[PBEsol] YAlO3 [R-3c], +1.5% biaxial strain in the (0001) plane, other dimensions held: energy relative to the unstrained cell = 7.062 meV/atom, mean in-plane stress, positive in tension = 7.706 GPa
[PBE] HfTa₂C₃ [C2/m]: volume = 11.6 Å³ per atom
[PBEsol] WMoN2 [C2/m], +2.4% uniaxial strain along [010], other dimensions held: mean distance to the nearest neighbour = 2.171 Å, shortest distance from W to its first shell of neighbours = 2.164 Å, longest distance from W to its first shell of neighbours = 2.193 Å
[r2SCAN+D3(BJ)] Al₄B₄N₇P [Pmm2]: hole mass (harmonic mean over directions) = 1.099 m_e
[PBEsol] orthorhombic perovskite CaTiO₃, -1% biaxial strain in the (001) plane: hole mass (harmonic mean over directions) = 0.738 m_e, energy relative to the unstrained cell = 2.481 meV/atom, mean in-plane stress, positive in tension = -3.556 GPa
[PBE] CdMnS2 [P-3m1] (remark: not the ground state; doubtful): hole mass (harmonic mean over directions) = 0.642 m_e
[PBEsol] ordered MnSb₀.₅As₀.₅ [P6̄m2]: density = 7.542 g/cm³, mean distance to the nearest neighbour = 2.541 Å, lattice constant a = 3.744 Å, lattice constant c = 5.560 Å, mean distance from the Sb site to its 6 nearest neighbours = 2.633 Å
[GFN1-xTB (tight binding)] rock-salt AgCl [Fm-3m], +1% biaxial strain in the (001) plane: hole mass (harmonic mean over directions) = 0.947 m_e, energy relative to the unstrained cell = 1.449 meV/atom, mean in-plane stress, positive in tension = 1.034 GPa
[MACE-MPA-0 (machine-learned potential)] LaTi₂NbO₇ [Cmcm]: lowest optical phonon at the zone centre (negative if imaginary) = -132.1 cm⁻¹
[PW91] K₄CuCrS₄ [I222], +2% biaxial strain in the (001) plane: net magnetic moment = 0.30 μB per atom
[GW (G0W0 from LDA)] rock-salt NaBr [Fm-3m], +1.2% biaxial strain in the (001) plane: calculated smallest direct gap = 6.435 eV [experiment: unstrained NaBr (NaCl structure, Fm-3m): band gap 7.5 eV (approximate value)]
[HSE06@PBE] Sn₂Ge₂SeTe₃ [Cm]: calculated smallest direct gap = 0.724 eV